Q: What does r2SCAN give for H interstitial in amorphous In-Ga-Sn-O (In:Ga:Sn = 4:1:1) (model 3 (155 atoms/cell)) (remark: a learned potential made the glass; not checked against measurements)?
A: The average site energy over all O sites, referenced to the lowest-energy configuration found, q = +1 is 0.79 eV and the root-mean-square deviation of the site energy from its mean over all O sites, q = +1 is 0.40 eV.

Q: What does r2SCAN give for H interstitial in amorphous In-Al-Zn-O (In:Al:Zn = 3:1:2) (model 2 (154 atoms/cell)) (remark: a learned potential made the glass; not checked against measurements)?
A: The average site energy over all O sites, referenced to the lowest-energy configuration found, q = +1 is 0.96 eV and the root-mean-square deviation of the site energy from its mean over all O sites, q = +1 is 0.41 eV.